First-principles data

Our DFT code (LDA, charged gate) run on CN|Si1Ge4Si1|NC at −2% strain with 19×10¹² electrons per cm² finished: gate electrode voltage = -1.94 V, t_CET = 1.70 nm
Quantum ESPRESSO (PBE, charged gate) run on H|Si2|F with 14×10¹² holes per cm² finished: gate electrode voltage = -1.19 V, t_CET = 1.73 nm